Calculated properties

| Compound | Space group | Case | Method | Remark | Result |
|---|---|---|---|---|---|
| ScAl₂BN₄ | No. 38 | - | PBE+D3(BJ) | doubtful: the gap is so narrow that the bands may be inverted | hole effective mass (harmonic mean over directions) 2.330 mₑ |
| Mg₂PBr | No. 160 | -1% biaxial strain in the (11-20) plane | GGA-PBE | doubtful | hole effective mass (harmonic mean over directions) 0.372 mₑ |
| K₅NaTe₃ (potassium sodium telluride) | No. 189 | - | LDA | - | hole effective mass (harmonic mean over directions) 1.003 mₑ |
| Mn₂SnTiO₆ (manganese tin titanium oxide) | No. 146 | - | LDA | - | hole effective mass (harmonic mean over directions) 2.010 mₑ; largest atomic spin magnetic moment 4.108 Bohr magnetons |
| CaLaScO4 | I4mm | - | GGA-PBEsol | doubtful | hole effective mass (harmonic mean over directions) 1.335 mₑ |
| BN | No. 187 | +4.5% biaxial strain in the (0001) plane | vdW-DF | doubtful | hole effective mass (harmonic mean over directions) 1.068 mₑ |
| Na₂HgO₂ (sodium mercury oxide) | No. 139 | +2.4% biaxial strain in the (001) plane | LDA | doubtful | hole effective mass (harmonic mean over directions) 1.732 mₑ |
| cubic SrTiO₃ | - | at 6 GPa | LDA | doubtful | hole effective mass (harmonic mean over directions) 1.266 mₑ |
| YScGaN3 | I4mm | - | LDA | doubtful | hole effective mass (harmonic mean over directions) 0.387 mₑ |
| ZrSi₂O₆ | No. 21 | +3% biaxial strain in the (001) plane | GGA-PBE | doubtful | hole effective mass (harmonic mean over directions) 2.977 mₑ |
| Sr₂HfTiO₆ (strontium hafnium titanium oxide) | No. 25 | +1.5% shear strain between [010] and [100] | SCAN | doubtful | hole effective mass (harmonic mean over directions) 1.323 mₑ |
| Pb₂Si₃C₅ | No. 8 | - | GGA-PBE | - | hole effective mass (harmonic mean over directions) 0.549 mₑ |
| BaSr₂Ti₃O₉ (barium strontium titanium oxide) | No. 65 | - | revPBE | doubtful | hole effective mass (harmonic mean over directions) 1.179 mₑ |
| CaCH₂O₃Cl | No. 12 | - | GGA-PBEsol | doubtful | hole effective mass (harmonic mean over directions) 2.774 mₑ |
| GeSi₂O₆ | No. 5 | -1.2% uniaxial strain along [001] | GGA-PBEsol | doubtful | hole effective mass (harmonic mean over directions) 3.247 mₑ |
| ScHO₂ | No. 36 | - | r²SCAN+D3(BJ) | doubtful | hole effective mass (harmonic mean over directions) 1.089 mₑ |
| Al₃As₂Sb | No. 119 | - | PBE+D3 | - | hole effective mass (harmonic mean over directions) 0.204 mₑ |
| InAlO3 | R32 | - | LDA | doubtful | hole effective mass (harmonic mean over directions) 1.676 mₑ |
| Cd₂PbSe₃ (cadmium lead selenide) | No. 119 | - | PBE+D3(BJ) | doubtful | hole effective mass (harmonic mean over directions) 0.398 mₑ |
| Li₂Mg₂NP | No. 160 | - | PBE+D3(BJ) | - | hole effective mass (harmonic mean over directions) 0.333 mₑ |
| Na₄Br₃Cl | No. 221 | - | GGA-PBEsol | - | hole effective mass (harmonic mean over directions) 0.996 mₑ |
| NaLi2CuZrSe4 | P-42m | - | GGA-PBEsol | doubtful | hole effective mass (harmonic mean over directions) 1.290 mₑ |
| HfSiO₄ | No. 119 | - | mBJ | - | hole effective mass (harmonic mean over directions) 3.284 mₑ |
| Mg3ZnTe4 | Cmmm | - | GGA-PBEsol | doubtful: the gap is so narrow that the bands may be inverted | hole effective mass (harmonic mean over directions) 0.435 mₑ |
| SD-Li₂PNO₂ | - | - | revPBE+D3(BJ) | - | hole effective mass (harmonic mean over directions) 4.787 mₑ |
| Ga5Al3N8 | Cm | +1.2% biaxial strain in the (001) plane | LDA | - | hole effective mass (harmonic mean over directions) 0.511 mₑ |
| MgCd2ZnSe4 | R3m | - | r²SCAN | - | hole effective mass (harmonic mean over directions) 0.324 mₑ |
| BeZnS₂ (beryllium zinc sulfide) | No. 187 | - | LDA | - | hole effective mass (harmonic mean over directions) 0.488 mₑ |
| Li₂CdSiSe₄ | No. 82 | - | LDA | - | hole effective mass (harmonic mean over directions) 0.882 mₑ |
| half-Heusler ScPtSb | F-43m | - | rev-vdW-DF2 | - | hole effective mass (harmonic mean over directions) 0.206 mₑ; polycrystalline shear modulus in the Voigt-Reuss-Hill approximation 54.10 GPa; isotropic Young's modulus in the Voigt–Reuss–Hill (VRH) scheme 140.8 GPa; second-order elastic constant C11 177.2 GPa; second-order elastic constant C12 88.73 GPa |
| AlYO3 | P3m1 | - | PBE+D3(BJ) | - | hole effective mass (harmonic mean over directions) 1.332 mₑ |
| HfZrSiGeTe₈ | - | 2D sheet, +2% uniaxial strain along a shortest lattice vector, other dimensions held | r²SCAN | - | hole effective mass (harmonic mean over directions) 1.046 mₑ; E(ε) − E(0) 3.201 meV per atom; uniaxial stress as force per unit width (positive for tension) 1.356 N/m |